Simulation summary

Crystal; Case; Method; Remark; Result
Ru(0001), with a quarter layer of O in hcp hollows (2×2); "surface Ru atom (bonded to 9 Ru, and to C of the adsorbate; 1.1 Å below the adsorbate-free surface's top heavy atom) beside intact adsorbed CO, coverage 0.99 per nm²"; r2SCAN on r2SCAN+rVV10 geometries; -; "Bader charge of Ru (ground state) 0.09 e; Bader charge of Ru (with the core hole, counting its charge) -0.22 e"
an isolated pair of neutral K and Pt atoms; lowest electronic state found, relative to the separate atoms; scalar-relativistic PBE0; "not checked against measurements; lacks spin-orbit coupling, which matters here"; "interaction energy (1.6 Å apart) 7.519 eV; interaction energy (1.8 Å apart) 1.711 eV; interaction energy (2 Å apart) -0.495 eV; interaction energy (2.2 Å apart) -1.318 eV"
SiO2 film on the Si(001) substrate in model 3; "Si vacancy (charge +1; spin moment 1 μB; 4.8 Å into the Si from the interface; nearest its centre are Si at 1.9 Å, Si at 2.0 Å and Si at 2.4 Å) in a stack"; PBEsol on HSE06 geometries; "atoms' shifts narrowly missed their lab check; one small model of the interface"; "initial-state Si 2p binding-energy shift caused by the defect (one atom 1.9 Å from the defect's centre) 1.02 eV; initial-state Si 2p binding-energy shift caused by the defect (one atom 2.0 Å from the defect's centre) 0.78 eV; initial-state Si 2p binding-energy shift caused by the defect (one atom 2.4 Å from the defect's centre) 0.36 eV; initial-state Si 2p binding-energy shift caused by the defect (one atom 2.5 Å from the defect's centre) 0.72 eV; initial-state Si 2p binding-energy shift caused by the defect (one atom 3.4 Å from the defect's centre) 0.59 eV; initial-state Si 2p binding-energy shift caused by the defect (one atom 3.5 Å from the defect's centre) 0.50 eV"
gas-phase dissociative ionization e⁻ + ZnH(NMe2) → ZnH⁺ + NMe2 + 2 e⁻; -; ωB97M-V//ωB97X-D3(BJ); not checked against measurements; thermochemical threshold energy at 0 K 10.77 eV
a-InGaZnO4 (low density, 5.24 g/cc); "O atom (bonded to 2 In and 2 Zn; 3.63 Å from the defect) at interstitial H (charge -1; as a hydroxyl; nearest metals Ga at 2.5 Å, In at 2.6 Å, In at 2.8 Å, In at 2.8 Å and In at 3.1 Å)"; LAK on r2SCAN geometries; "such values missed their lab check; a learned potential made the glass; metals trap two of the electrons, and in HSE06 such forms are almost never as stable as charge +1"; quadrupole coupling C_Q of ¹⁷O -2.05 MHz
borophosphosilicate glass with three B and two P to 14 Si (modelled as Si28B6P4O75); reaction B-O + NH3 → B-NH2 + H-O of one molecule with one B-O bond, at one 1.36 Å bond picked for a low product, with the attacked B bonded to 3 O, and the leaving O to 1 B and 1 Si at an angle of 149° to the bond; PBE0-D3(BJ) on r2SCAN+rVV10 geometries; "barely checked against measurements; the glass is a bond-switching model; probably about 0.2 eV too low, to judge by coupled cluster on molecules"; "transition-state energy (relative to the free gas and the empty glass) 0.72 eV; activation barrier (from the molecule's lowest state beside the bond) 1.60 eV"
pristine InP(110); "C atom (in C3H9Si; bonded to 3 H and Si; one of 3 alike) of the adsorbed product of the step SiMe3(NMe2) → SiMe3* + NMe2*, coverage 0.68 per nm²"; r2SCAN+rVV10; the product may have lower forms; "bond length C-H 1.09 Å; bond length C-Si 1.87 Å; height above the adsorbate-free surface's top heavy atom 2.2 Å"
NH2/NH-terminated a-Si3N4 (4.3 NH2 nm⁻², 4.3 NH nm⁻²); F atom (bonded to Si of the surface) of reacted NF3 (split into N2 (with N from the slab, with no bond to the surface), 2 × F (on Si) and HF (with H from the slab, with no bond to the surface)), coverage 0.86 per nm²; r2SCAN+rVV10; "one small patch, and a learned potential made the glass; the surface is metastable, as it has a lower form; other products may be lower"; "bond length F-Si (to the surface) 1.61 Å; height above the adsorbate-free surface's top heavy atom -0.8 Å"